{"formula": "alpha-cristobalite silica", "sg": "No. 92", "xc": "HSE06", "theoretical band gap [eV]": 7.31, "lab value": "SiO2 (amorphous, fused silica): band gap = 8.9 eV"}
{"formula": "zinc-blende InP", "sg": "F-43m", "case": "(110) surface, 10.4 Å film", "xc": "HSEsol", "theoretical band gap [eV]": 1.59, "lab value": "bulk InP (F-43m): band gap = 1.35 eV (300 K)"}
{"formula": "monoclinic WReSe4", "sg": "No. 8", "case": "two-dimensional (2D) nanosheet, 2-layer slab", "xc": "optB88-vdW", "theoretical band gap [eV]": 0.00}
{"formula": "AlP", "sg": "Cmc21", "xc": "r2SCAN", "theoretical band gap [eV]": 2.29, "lab value": "AlP (sphalerite, F-43m): band gap = 2.5 eV (298 K)"}
{"formula": "hexagonal ordered Hf0.5Zr0.5N", "sg": "No. 187", "case": "(11-20) face, 7.8 Å thick film", "xc": "PBE", "theoretical band gap [eV]": 0.00}
{"formula": "trigonal MgCdZnO3", "sg": "No. 156", "case": "(11-20) face, 6.7 Å thick film", "xc": "HSE06@PBE", "theoretical band gap [eV]": 2.76}
{"formula": "triclinic Na4TaSb3O12", "sg": "No. 2", "xc": "PBE", "theoretical band gap [eV]": 1.87}
{"formula": "chalcopyrite AgInSe2", "sg": "I-42d", "case": "(110) surface, 12.9 Å film", "xc": "r2SCAN", "theoretical band gap [eV]": 1.18, "lab value": "bulk AgInSe2 (chalcopyrite, I-42d): band gap = 1.24 eV (300 K)"}